{"formula": "CrSbSe", "sg": "P2_13", "xc": "DFT (r2SCAN)", "field gradient Vzz (Cr) [×10²¹ V/m²]": -0.139, "field gradient's asymmetry (Cr)": 0.00, "quadrupole coupling size (Cr) [MHz]": 0.503, "highest NQR line (Cr) [MHz]": 0.251, "field gradient Vzz (Sb) [×10²¹ V/m²]": 55.1, "field gradient's asymmetry (Sb)": 0.00}